First-principles data

Compound & Space group & Theory & V/N [A^3/atom] \\
\hline
antiperovskite CdCNi$_3$ & - & LDA & 10.8 \\
hexagonal Zn$_2$InAlO$_5$ & P6$_3$/mmc, #194 & r²SCAN & 11.3 \\